First-principles data

| formula | space group | case | theory | remark | result |
|---|---|---|---|---|---|
| intermetallic LaNi2Ag3 | P6/mmm | Mn substitutional on Ni, 1-in-12 replacement | vdW-DF2 | - | electronic density of states near the Fermi level (within about 0.4 eV) 0.563 states/eV per atom; spin polarization ratio near the Fermi energy -11.35 %; net spin magnetization integrated over the cell 3.723 μ_B; maximum spin magnetic moment on a single atom 3.613 μ_B |
| NiAs-type titanium(II) selenide | - | Al substitutional on Ti, 1-in-18 replacement | MS1 | doubtful: the cells may differ in a second way, such as a distortion that only some of them made, so their differences needn't come from the stated change | electronic density of states near the Fermi level (within about 0.4 eV) 0.712 states/eV per atom |
| intermetallic AuIn(10-10) surface | P6_3/mmc | thickness t = 14.9 Å | DFT (LDA) | doubtful: it includes the strain energy of another functional's geometry | surface energy γ 0.9 J m⁻² |
| intermetallic V4Mo4Cr(110) surface | I4/mmm | thickness t = 19.2 Å | DFT-PBEsol | - | electronic density of states near the Fermi level (within about 0.2 eV) 0.736 states/eV per atom |
| SnIn2TeO8(010) surface | Cmmm | thickness t = 7.0 Å | HSE12s+SOC | - | theoretical smallest direct gap 3.478 eV |
| magnesium yttrium fluoride (MgY2F8) | C2/m | (001) slab, thickness t = 12.9 Å | DFT-r2SCAN | - | CBM depth below vacuum 0.9 eV |
| B6P5As | Cm | neutral P vacancy (site 1 of 5), 24-atom cell | DFT-HSE06 | doubtful: the cell, or its vacuum, may be too small for this result | theoretical largest energy gap near the Fermi level 1.564 eV; theoretical gap between the highest occupied and lowest unoccupied levels 1.564 eV |
| cesium barium cadmium oxide (Cs2BaCd2O4) | C2/m | (010) slab, thickness t = 4.0 Å | DFT-PBEsol | - | surface energy γ 0.3 J m⁻² |
| intermetallic TiZnBi(100) surface | I4/mmm | thickness t = 12.5 Å | DFT-r2SCAN | - | electronic density of states near the Fermi level (within about 0.2 eV) 0.739 states/eV per atom |
| intermetallic TaIr5(100) surface | Cmmm | thickness t = 7.7 Å | DFT-r2SCAN | - | electronic density of states near the Fermi level (within about 0.2 eV) 1.055 states/eV per atom |
| Co2SrPAs | I4mm | - | DFT-r2SCAN | - | electronic density of states near the Fermi level (within about 0.2 eV) 0.575 states/eV per atom; spin polarization ratio near the Fermi energy 31.64 %; maximum spin magnetic moment on a single atom 0.480 μ_B |
| copper tin telluride (Cu2SnTe3) | Cm | Se substitutional on Sn, 1-in-5 replacement | SOGGA | - | electronic density of states near the Fermi level (within about 0.4 eV) 0.353 states/eV per atom |
| Al2InAsSb2 | P1 | - | DFT-r2SCAN | - | unit-cell parameter a 4.333 angstrom; b 7.523 angstrom; c-axis length 11.49 angstrom |
| strontium hafnium zirconium oxide (Sr4Hf3ZrO12) | P-1 | K substitutional on Sr (site 2 of 2), 1-in-8 replacement | DFT-r2SCAN | - | unit-cell parameter a 5.796 angstrom; b 5.812 angstrom; c-axis length 8.194 angstrom; mean dopant–neighbour distance over the 8 closest atoms 2.856 angstrom; atomic volume change ΔΩ/Ω0 0.660 % |
| PbBrI | Pnma | - | PET-MAD-S 1.6+D3(BJ) (machine-learned potential) | - | volume 34 A^3/atom |
| intermetallic Mg2NbIr | F-43m | - | PET-OMat-S (machine-learned potential) | without LO-TO splitting | highest optical phonon frequency at Γ 335 cm⁻¹ |
| CsTaAs2O8 | C2/m | - | r2SCAN+rVV10 | doubtful | electron band mass 1.00 m_0 |
| intermetallic MgIr2In | P4/mmm | neutral Ir-on-Mg antisite defect, 32-atom supercell, elemental reference states | DFT-PBEsol | - | E_f 2.0 eV |
| Zr5TaRu8Al2 | P2/m | - | DFT-r2SCAN | - | average distance d_avg from Al to the 14 nearest atoms 2.924 angstrom |
| intermetallic Mg5Cu | P-62m | - | TM | - | theoretical band gap 0.0 eV |
| Nb6Se3S | Amm2 | - | r2SCAN+D3(BJ) | - | theoretical band gap 0.0 eV |
| yttrium niobium silicide (YNbSi) | P4/nmm | (001) slab, thickness t = 15.4 Å | DFT-r2SCAN | - | work function φ 2.4 eV |
| TaLuN2O | Pmc2_1 | neutral N vacancy (site 2 of 3), 40-atom supercell, elemental reference states | DFT-HSE06 | doubtful: it includes the strain energy of another functional's geometry | E_f 3.6 eV |
| HgGeF6 | R-3 | In substitutional on Hg, 1-in-4 replacement | optB88-vdW | doubtful | net spin magnetization integrated over the cell 0.001 μ_B; maximum spin magnetic moment on a single atom 0.000 μ_B |